Computed values

With r²SCAN, we obtain for N on Si's site with added H near the interface of HfO2 on Si(001) (8.2 Å into the Si from interface 2, the lower (001) face of Si against HfO2) (remark: one site in one model; the passivant doesn't stay bonded at the defect; not checked against measurements) a binding energy referenced to interstitial hydrogen 7.9 Å inside the silicon (positive when bound, Fermi level at the silicon valence band edge) of 1.58 eV, a binding energy with respect to the hydrogen interstitial 7.9 Å deep in the silicon (positive when bound) for a Fermi level in the middle of the silicon band gap of 2.03 eV and an E_b (relative to H_i at 7.9 Å depth in Si, E_F = E_C of Si, positive if bound) of 1.96 eV.